Simulation summary

Task: estimate the HSE06 ΔSCF on r2SCAN+rVV10 geometries result for a surface O atom (bonded to Si, and to Hf of the adsorbate; 0.6 Å below the adsorbate-free surface's top heavy atom; one of 2 alike) beside the adsorbed product of the step O-H* + O-Hf(NEt2)3* → (O)2Hf(NEt2)2* + HNEt2 (earlier: Hf(NEt2)4 binds at O-H and loses NEt2 as HNEt2) on OH-terminated amorphous SiO₂ (4.1 OH nm⁻²) (coverage = 0.69/nm2) (remark: its lab check passed, but had no case like this; one small patch, and a learned potential made the glass; the surface is metastable, as it has a lower form; the product may have lower forms).
Answer: O 1s core-electron binding energy (CEBE) from the adsorbate-free substrate's vacuum level on a scale anchored to one measured line 536.48 eV and O 1s BE shift from the substrate signal -1.69 eV